PBE0-D3(BJ)/SMD//B3LYP-D4 predicts that Si–N bond cleavage in the silicon nitride cluster model Si(NH2)(OH)2-NH2 by HF with HCl in aqueous solution (associative mechanism, 3 additional explicit waters, preformed etchant complex at 1 mol/L) (remark: this method missed its lab check) has a G(reactant complex) − G(separated reactants) at 25 °C of -41.2 kJ mol⁻¹, a relative Gibbs energy of TS1 (Si-F bond forming and H transfer, 25 °C, separated reactants taken as zero) of -15.0 kJ mol⁻¹, a ΔG for forming the first intermediate, an adduct, from the separate reactants at 25 °C of -61.0 kJ mol⁻¹, a Gibbs energy ΔG at 25 °C of transition state 2 (2 hydrogen transfers) referenced to infinitely separated reactants of -50.0 kJ mol⁻¹, a ΔG(IM2) relative to isolated reactants (adduct, T = 25 °C) of -51.0 kJ mol⁻¹ and a ΔG(TS3, 3 H transfers) vs. separated reactants at 25 °C of -47.8 kJ mol⁻¹.